First-principles data

According to PBEsol on HSE06 geometries, an O vacancy (charge 0; 1.9 Å into the amorphous ZrO2 from the interface; nearest its centre are Zr at 2.0 Å, Zr at 2.1 Å and Zr at 2.2 Å) in a stack of ZrO$_{2}$ on Al$_{2}$O$_{3}$ (both amorphous) (remark: atoms' shifts narrowly missed their lab check; one small model of the interface) has a defect-induced Zr 3d core-level binding-energy shift without final-state effects, for an individual atom 2.0 Å from the defect centre of 0.13 eV, a defect-induced Zr 3d core-level binding-energy shift without final-state effects, for an individual atom 2.1 Å from the defect centre of -0.36 eV, a defect-induced Zr 3d core-level binding-energy shift without final-state effects, for an individual atom 2.2 Å from the defect centre of -0.36 eV, an initial-state O 1s core-level shift (CLS) in binding energy due to the defect for a single atom at 2.5 Å from its centre (lower in value of 2 inequivalent sites there) of 0.06 eV, an initial-state O 1s core-level shift (CLS) in binding energy due to the defect for a single atom at 2.5 Å from its centre (higher in value of 2 inequivalent sites there) of 0.17 eV and a defect-induced O 1s core-level binding-energy shift without final-state effects, for an individual atom 2.7 Å from the defect centre of 0.11 eV.
At the ωB97M-V/C-PCM//B3LYP-D4 level, aqueous Ge-O scission with OH⁻ as the etching species (Ge(OH)$_{3}$-OGe(OH)$_{3}$ cluster for GeO$_{2}$) (1 further explicit water, etchant at 1 mol/L, associative path) (remark: this method missed its lab check; with so few waters the separated reactants lie too high, so the etchant seems too reactive) shows a free energy of the pre-reaction complex with respect to the isolated reactants at 25 °C of -69.6 kJ mol⁻¹, a Gibbs free energy of the first transition state (Ge-O bond formation and H transfer) relative to the separated reactants at 25 °C of -48.0 kJ mol⁻¹, a G(adduct intermediate) − G(separated reactants) at 25 °C of -86.7 kJ mol⁻¹, a Gibbs energy at 25 °C of the second transition state, where the germanium–oxygen bond breaks, referenced to infinitely separated reactants of -47.2 kJ mol⁻¹ and a relative free energy of the product complex (PC) at 25 °C, with the sum of the isolated reactants set to zero of -75.2 kJ mol⁻¹.
According to DFT-PBEsol, a lone V adatom on pristine Si(100) (asymmetric dimers, p(2×2) periodicity) (remark: the same calculation in r2SCAN+rVV10 missed its lab check on metal adatoms; the adatom is metastable, as it's lower once it enters or rearranges the surface; it lies within the top layers, so is no ordinary adatom; functionals disagree on its spin) has an energy of adsorption from the free atom (negative for stable adsorption) of -5.376 eV.
At the rev-vdW-DF2//r²SCAN+rVV10 level, the reaction O-Si(SiCl3)Cl2* + glycol → O-Si(SiCl3)Cl(OCH2CH2OH)* + HCl (co-reactant's ligand exchange; following O-H* + Si2Cl6 → O-Si(SiCl3)Cl2* + HCl; the grafted Si is bonded to one O of the surface; SiCl3 = trichlorosilyl) on low-cristobalite SiO$_{2}$(101) carrying 4.9 single (Q³) SiOH groups per 100 Å² (1.63 nm² cell) (remark: not checked against measurements) shows an adsorption energy E$_{ads}$ of the reactant (negative = exothermic) of -1.02 eV, a ΔE$_{rxn}$ (separated reactants → separated products) of -0.36 eV, an energy of reaction ΔE$_{r}$ at the most favourable site studied (reactants and products both separated) of -0.66 eV, a reaction energy ΔE$_{r}$ before product desorption, referenced to the separated reactants of -0.84 eV and a volatile by-product desorption energy of 0.49 eV.
According to RPBE on r²SCAN geometries, Ir$_{N}$ in Ta$_{5}$N$_{6}$ (space group #193) (remark: not checked against measurements) has a dissolution energy of Ir with bulk Ir and N$_{2}$ as reference states of 3.94 eV.
At the r²SCAN ΔSCF on r²SCAN+rVV10 geometries level, a Ru atom (in a molecule with no bond to the surface; bonded to 10 C) of intact adsorbed Ru(EtCp)2 on ruthenium (0001) bearing a complete H adlayer in the fcc positions (coverage 0.99 per nm²) (remark: not checked against measurements; less sure for a transition metal in a compound) shows an initial-state part of the Ru 3d5/2 shift (relative to Ru bonded to 10 C in gaseous Ru(EtCp)2, after adding the adsorbate-free surface's work function) of 0.58 eV.
According to DFT (r2SCAN), (Sc, F)-codoped Pbcn Hf$_{0.5}$Zr$_{0.5}$O$_{2}$ with 3.12% of the cations replaced by Sc and 1.56% of the anions by F (stress-free, one quasi-random Zr16Hf15ScO63F cell) (remark: not checked against measurements) has an E − E_Pca2_1 of 50.9 meV per formula unit.
At the DFT (r2SCAN) level, a Zn atom (bonded to 4 O; 2.36 Å from the defect) at an O vacancy holding two H (charge 0; as two H on metals; the missing O was bonded to 4 Zn; nearest metals Zn at 2.0 Å, Zn at 2.1 Å, Zn at 2.4 Å, Zn at 2.8 Å and Zn at 2.9 Å) in non-crystalline Ga-Zn oxide of metal composition Ga:Zn = 1:5 (remark: not checked against measurements; a learned potential made the glass; includes a lasting rearrangement of the glass; with the core hole its sign may differ) shows a ΔE$_{B}$(Zn 1s, initial state) with respect to the pristine-film Zn average of 0.26 eV and an initial-state zinc 1s core-electron binding energy minus that of the same atom without the defect of 0.12 eV.
At the PBEsol on rescaled r²SCAN geometries level, a free-standing 2.33 nm thick (110) film of AlOs (space group #221) (11 atomic layers, 300 K, current along [001]) (remark: not checked against measurements) shows a ballistic conductance normalised to width of 35.2 G₀/nm, a Sharvin conductance per unit cross section G$_{Sh}$/A of 1.17 ×10¹⁵ S/m², a per-area ballistic conductance ratio (G/A)/(G/A)_bulk of 0.926 and a relative conductivity σ/σ$_{bulk}$ (constant-τ approximation, same τ for both) of 0.756.
According to HISS, N_O point defect close to the interface of amorphous SiO$_{2}$ on amorphous InGaZnO$_{4}$ (6.5 Å into the amorphous InGaZnO4 from interface 1, at a site bonded to 1 Ga + 1 In + 1 Zn) (remark: one site in one model; a metastable level in HSE06; the glass itself may hold the carrier; includes a wider rearrangement of the stack; not converged with the cell's size; an unsure charge correction; the same calculation in HSE06 missed its lab check) has a (+4/+3) charge transition level above the VBM of amorphous InGaZnO$_{4}$ of 3.45 eV and a (+3/+2) charge transition level above the VBM of amorphous InGaZnO$_{4}$ of 2.87 eV.
According to optB88-vdW//rev-vdW-DF2, SiCl adsorbed on Rh(100) (remark: the same calculation in rev-vdW-DF2 missed its lab check) has a reaction energy to form it from the gases SiH$_{4}$, HCl and H$_{2}$ of -3.47 eV.
According to DD-PBE0 on HSE06 geometries, the N$_{O}$–Sc$_{Hf}$ complex in ordered Hf$_{0.5}$Zr$_{0.5}$O$_{2}$ (space group #7) (polar orthorhombic phase, Hf and Zr in alternate (001) planes, charge +3, spin 1/2, on the O site with 2 Hf and 1 Zr at a mean 2.11 Å, about C1 symmetry, nucleus: Sc with 6 O at 1.96 to 2.25 Å and 1 N at 2.29 Å, part of the defect, 2.29 Å from the atom with the most spin) has a Voronoi spin population of the atom of 0.013 electrons.